Computed values

Calculations on a surface Co atom (bonded to 9 Co, and to C and Mo of the adsorbate; 0.1 Å above the adsorbate-free surface's top heavy atom; one of 3 alike) beside the adsorbed product of the step Mo(CO)6 → Mo(CO)5* + CO* on bare Co(0001) (coverage 1.19 per nm²) with r2SCAN+rVV10 (remark: the product may have lower forms) yield a shortest Co–Co bond of 2.41 Å, a longest Co-Co bond distance of 2.53 Å, a length of the Co-C bond to the adsorbed species of 2.25 Å and a length of the Co-Mo bond to the adsorbed species of 2.67 Å.